DFT results

| crystal | symmetry | system | theory | electron affinity χ [eV] |
|---|---|---|---|---|
| 2H-WTe$_2$ | P6$_3$/mmc | sheet, 3 layers | HSE06@PBE | 3.4 |